- orthorhombic Sc2NiB2 (Pmmm): PBE ΔE_f -0.64 eV/atom
- orthorhombic Cs2AgNbSe4 (Fddd): r2SCAN+rVV10 ΔE_f -1.12 eV/atom